Simulation summary

Task: estimate the HISS result for the (110) surface plane of Co4ZnGa3 (space group P4/mmm) (slab thickness = 10.0 Å) (remark: doubtful: it includes the strain energy of another functional's geometry).
Answer: surface energy σ 2.2 J/m²

Q: What does GGA-PBEsol give for the (110) surface of MoMnFeAl (space group F-43m) (6.1 Å film)?
A: The surface energy σ is 2.8 J/m².

Task: estimate the GGA-PBEsol result for the (001) surface plane of Ti2Rh (space group I4/mmm) (slab thickness = 14.5 Å).
Answer: surface energy σ 2.8 J/m²

Q: What does r²SCAN give for the (110) surface of HfZr2CN2 (space group I4/mmm) (4.6 Å film)?
A: The surface energy σ is 1.8 J/m².

Q: What does HISS give for the (001) surface of Ti3SiC (space group Pnma) (5.9 Å film) (remark: doubtful: it includes the strain energy of another functional's geometry)?
A: The surface energy σ is 2.6 J/m².

Task: estimate the MACE-MPA-0 (machine-learned potential) result for the (10-10) surface of YGa3Al2 (space group P-3m1) (3.9 Å film).
Answer: surface energy σ 1.0 J/m²

Q: What does rev-vdW-DF2 give for the (100) surface plane of CaRuRhC2 (space group I-4m2) (slab thickness = 3.7 Å) (remark: doubtful: it includes the strain energy of another functional's geometry)?
A: The surface energy σ is 1.5 J/m².

Q: What does r²SCAN give for the (110) surface plane of TiRh8 (space group I4/mmm) (slab thickness = 11.4 Å)?
A: The surface energy σ is 2.4 J/m².

Q: What does vdW-DF-C09 give for the (100) surface plane of Zr2PdZn2 (space group P4/mbm) (slab thickness = 10.0 Å) (remark: doubtful: it includes the strain energy of another functional's geometry)?
A: The surface energy σ is 2.1 J/m².

Q: What does HSE give for the (001) surface plane of Y6Ru5Ag (space group Immm) (slab thickness = 21.5 Å) (remark: doubtful: it includes the strain energy of another functional's geometry)?
A: The surface energy σ is 1.8 J/m².

Task: estimate the HSE result for the (001) surface of SrBiAs (space group Cmcm) (10.8 Å film) (remark: doubtful: it includes the strain energy of another functional's geometry).
Answer: surface energy σ 0.4 J/m²

Q: What does r2SCAN+rVV10 give for the (001) surface plane of tin sesquiselenide (space group Pnma) (slab thickness = 21.4 Å) (remark: doubtful: it includes the strain energy of another functional's geometry)?
A: The surface energy σ is 0.2 J/m².

Task: estimate the MACE-MPA-0 (machine-learned potential) result for the (001) surface plane of Ti3Cu2O (space group P4_132) (slab thickness = 8.3 Å).
Answer: surface energy σ 1.9 J/m²

Q: What does r2SCAN+D4 give for the (010) surface plane of Ga3Al2N2P3 (space group Cm) (slab thickness = 5.3 Å)?
A: The surface energy σ is 1.2 J/m².

Task: estimate the WC result for the (0001) surface plane of Ni3AuBi8 (space group R-3) (slab thickness = 7.5 Å) (remark: doubtful: it includes the strain energy of another functional's geometry).
Answer: surface energy σ 0.9 J/m²

Q: What does r2SCAN+D3(BJ)-ATM give for the (110) surface plane of half-Heusler TiRhSb (slab thickness = 6.4 Å)?
A: The surface energy σ is 1.9 J/m².